First-principles data

According to PET-OMat-S+D3(BJ) (machine-learned potential), zinc-blende cadmium(II) selenide (remark: without LO-TO splitting) has an ω_max(Γ) of 167 1/cm. As measured, it has a zone-centre TO phonon of 169 cm⁻¹ (zincblende, 300 K).

According to rev-vdW-DF2, trigonal LaGe2SbTe5 [P3m1] has a harmonic mean of the directional hole effective masses of 0.232 m_0.

At the DFT-PBE level, monoclinic SnNbSr2O6 [C2/m] shows a volume per atom of 14.2 Å³/atom.

At the vdW-DF2 level, monoclinic AlGa5P5As [Cm] shows a theoretical smallest direct gap of 1.232 eV.

According to DFT (r2SCAN), tetragonal Ti5CN4 [I4/m] has a volume per atom of 9.6 Å³/atom.

According to DFT-PBEsol, monoclinic Cu8Ag6PtNi [Pm] ((010) plane strained biaxially by +1.2%) (remark: doubtful) has an E(ε) − E(0) of 2.808 meV per atom.

According to MACE-MPA-0 (machine-learned potential), monoclinic PbSi2N4 [Cc] has a Hill-averaged shear modulus GH of 62.13 GPa and an E_Hill of 165.2 GPa.

According to rSCAN, rock-salt calcium sulphide has a theoretical electronic band gap of 2.80 eV. Experimentally, it has a band gap of 4.41 eV.

At the DFT-PBEsol level, SnSiO4 [P21/c] (-1.2% biaxial strain in the (001) plane) shows a conduction-band effective mass of 0.30 m_0.

According to DFT-PBEsol, rhombohedral PbZrMn2O6 [R3] has a maximum site-projected spin moment of 4.163 μB.

According to DFT-PBE, tetragonal TaTiBa2O6 [P4/mmm] has a D(E) averaged from about 0.2 eV below to about 0.2 eV above EF of 0.228 states/eV per atom.

According to PET-MAD-S 1.6+D3(BJ) (machine-learned potential), trigonal Al4TeSe2S [P3m1] has a Hill-averaged shear modulus GH of 17.54 GPa, an E_Hill of 44.45 GPa, an elastic tensor component C11 of 91.72 GPa, an elastic tensor component C12 of 25.44 GPa, an elastic tensor component C13 of 11.55 GPa and an elastic tensor component C33 of 37.70 GPa.